First-principles data

BaCa5YBi2AlO6 (Cmcm) / DFT (r2SCAN) / magnetic moment per atom: 0.00 Bohr magnetons per atom
Heusler ZnNi2Ge / DFT (r2SCAN) / magnetic moment per atom: 0.00 Bohr magnetons per atom